DFT results

- MgCdSb4 (space group C2): r²SCAN electron-phonon coupling strength calculated with r2SCAN at a hole concentration of 0.1 per atom 1.15, logarithmic average frequency of the Eliashberg function α²F(ω) from r2SCAN with 0.1 doped holes per atom 6.7 meV, anisotropic T_c at a doping of 0.1 holes per atom (r2SCAN) 6.9 K, r2SCAN T_c for p-type doping of 0.1 holes per atom 6.7 K
- zinc-blende InAs: r²SCAN electron-phonon coupling strength calculated with r2SCAN at a hole concentration of 0.1 per atom 0.27, logarithmic average frequency of the Eliashberg function α²F(ω) from r2SCAN with 0.1 doped holes per atom 11.0 meV, anisotropic T_c at a doping of 0.1 holes per atom (r2SCAN) 0.0 K, r2SCAN T_c for p-type doping of 0.1 holes per atom 0.0 K
- monoclinic Cu₂HgSiTe₃Se (space group No. 8): r²SCAN electron-phonon coupling strength calculated with r2SCAN at a hole concentration of 0.1 per atom 0.36, logarithmic average frequency of the Eliashberg function α²F(ω) from r2SCAN with 0.1 doped holes per atom 8.9 meV, anisotropic T_c at a doping of 0.1 holes per atom (r2SCAN) 0.2 K, r2SCAN T_c for p-type doping of 0.1 holes per atom 0.2 K
- hexagonal Sm₃CuGeS₇ (space group No. 173): r²SCAN electron-phonon coupling strength calculated with r2SCAN at a hole concentration of 0.1 per atom 0.34, logarithmic average frequency of the Eliashberg function α²F(ω) from r2SCAN with 0.1 doped holes per atom 14.2 meV, anisotropic T_c at a doping of 0.1 holes per atom (r2SCAN) 0.3 K, r2SCAN T_c for p-type doping of 0.1 holes per atom 0.2 K
- TeSe (space group P1): r²SCAN electron-phonon coupling strength calculated with r2SCAN at a hole concentration of 0.1 per atom 0.49, logarithmic average frequency of the Eliashberg function α²F(ω) from r2SCAN with 0.1 doped holes per atom 8.0 meV, anisotropic T_c at a doping of 0.1 holes per atom (r2SCAN) 0.9 K, r2SCAN T_c for p-type doping of 0.1 holes per atom 0.9 K
- orthorhombic PdPS (space group No. 60): r²SCAN electron-phonon coupling strength calculated with r2SCAN at a hole concentration of 0.1 per atom 0.35, logarithmic average frequency of the Eliashberg function α²F(ω) from r2SCAN with 0.1 doped holes per atom 8.3 meV, anisotropic T_c at a doping of 0.1 holes per atom (r2SCAN) 0.1 K, r2SCAN T_c for p-type doping of 0.1 holes per atom 0.1 K
- monoclinic CuSi₂P₃ (space group No. 9): r²SCAN electron-phonon coupling strength calculated with r2SCAN at a hole concentration of 0.1 per atom 0.30, logarithmic average frequency of the Eliashberg function α²F(ω) from r2SCAN with 0.1 doped holes per atom 19.5 meV, anisotropic T_c at a doping of 0.1 holes per atom (r2SCAN) 0.0 K, r2SCAN T_c for p-type doping of 0.1 holes per atom 0.0 K
- orthorhombic Li₂BiSbSe₄ (space group No. 74): r²SCAN electron-phonon coupling strength calculated with r2SCAN at a hole concentration of 0.1 per atom 2.07, logarithmic average frequency of the Eliashberg function α²F(ω) from r2SCAN with 0.1 doped holes per atom 7.1 meV, anisotropic T_c at a doping of 0.1 holes per atom (r2SCAN) 14.4 K, r2SCAN T_c for p-type doping of 0.1 holes per atom 14.2 K
- orthorhombic AgBS₂ (space group No. 46): r²SCAN electron-phonon coupling strength calculated with r2SCAN at a hole concentration of 0.1 per atom 0.34, logarithmic average frequency of the Eliashberg function α²F(ω) from r2SCAN with 0.1 doped holes per atom 13.9 meV, anisotropic T_c at a doping of 0.1 holes per atom (r2SCAN) 0.2 K, r2SCAN T_c for p-type doping of 0.1 holes per atom 0.2 K
- rhombohedral BiSb₃Te₆ (space group No. 160): r²SCAN electron-phonon coupling strength calculated with r2SCAN at a hole concentration of 0.1 per atom 0.50, logarithmic average frequency of the Eliashberg function α²F(ω) from r2SCAN with 0.1 doped holes per atom 6.6 meV, anisotropic T_c at a doping of 0.1 holes per atom (r2SCAN) 0.8 K, r2SCAN T_c for p-type doping of 0.1 holes per atom 0.8 K